PBEsol + Landauer transport gives H at the coherent twin boundary of a Σ3 (111)[1-10] symmetric tilt bicrystal of fcc Rh (interstitial, 5.33 solute atoms per nm²) (remark: the same calculation in r2SCAN missed its lab check on pure metals' clean boundaries; the solute hardly binds there; the solute's site lies off the boundary plane; may not be converged) an excess specific resistance relative to the clean boundary of 0.0205 fΩ m², a specific resistance of 0.0985 fΩ m², a mean electron reflectivity of 17.8 % and an area-normalized Landauer conductance of 1.807 ×10¹⁵ S/m².